LiKSO4 (space group P31c) was studied in r²SCAN, where its B/G ratio equals 3.28, its longitudinal sound velocity equals 4.82 km/s, its transverse elastic wave velocity vt equals 2.24 km/s, its Debye sound velocity vD equals 2.53 km/s, its characteristic Debye temperature Θ equals 312 K and its minimum lattice thermal conductivity κ_min equals 0.89 W/m-K.
Al2CrW (space group P4mm) was studied in r²SCAN (remark: metallic, and in good metals electrons carry most of the heat), where its B/G ratio equals 1.56, its longitudinal sound velocity equals 6.34 km/s, its transverse elastic wave velocity vt equals 3.73 km/s, its Debye sound velocity vD equals 4.13 km/s, its characteristic Debye temperature Θ equals 509 K and its minimum lattice thermal conductivity κ_min equals 1.3 W/m-K.
Within r²SCAN, LaCr6S8 (space group R-3) is found to have a DOS at EF of 0.19 per eV per atom.
Within r²SCAN, PuErBa2O6 (space group C2/m) is found to have a volume of 16.1 Å³/atom.